First-principles data

Mn4SiO4(TeO3)Br2 in P21/m
functional: r2SCAN+U+rVV10
computed bandgap: 2.89 eV

PbCs2F6 in Fm-3m
functional: DD-r2SCANH with spin-orbit coupling
computed bandgap: 9.50 eV